## α-cristobalite SiO2(101) surface with 4.9 single silanol groups/nm², reaction Al-O-H* + TiCl4 → Al-O-TiCl3* + HCl (next cycle's ligand exchange; following O-H* + AlMe3 → O-AlMe2* + CH4 and then O-AlMe2* + H2O → O-AlMe(OH)* + CH4 and then O-AlMe(OH)* + H2O → O-Al(OH)2* + CH4; the grafted Al is bonded to one O and one OH of the surface), 1.63 nm² supercell
r2SCAN+rVV10 results
remark: this method missed its lab check on barriers; the starting surface has a lower form
activation energy from the adsorbed state: 0.75 eV
transition-state energy relative to the separated reactants: -0.43 eV
ΔE‡_rev (adsorbed products → TS): 0.35 eV
overall barrier E_b (biggest climb from any state to a downstream state, up to and including desorption): 0.75 eV